NCCN(ads) on Ir(111) was studied in optB88-vdW//rev-vdW-DF2 (remark: the same calculation in rev-vdW-DF2 missed its lab check), where its formation energy E_f with respect to gaseous NH3, CH4 and H2 equals 5.14 eV. Within RPBE//rev-vdW-DF2, Ta(HN(CH3)2)N adsorbed on N-terminated ε-TaN(10-11) (remark: the same calculation in rev-vdW-DF2 missed its lab check) is found to have a formation energy w.r.t. Ta(s) + CH4(g) + NH3(g) + H2(g) of 1.16 eV. adsorbed cyclo-CCHCH2CHCHCHCH2CH on the (111) surface of rhodium was studied in RPBE//rev-vdW-DF2 (remark: the same calculation in rev-vdW-DF2 missed its lab check), where its ΔE_form (ref. CH4(g) and H2(g)) equals 9.88 eV. one added water molecule (whole or as two hydroxyls) in amorphous In-Ga-Zn oxide (In:Ga:Zn = 1:2:1) (at a site beside a void where it rests at charge 0 as two hydroxyls, with O bonded to Ga at 1.88 Å, Ga at 1.90 Å, and O bonded to Ga at 1.98 Å, Ga at 2.00 Å, Fermi level at the conduction band minimum, against water vapour) was studied in DD-PBE0 (remark: a learned potential made the glass; not checked against measurements, and a related check on crystals missed; without dispersion; one site in one model), where its formation energy in charge state 0 equals -1.14 eV.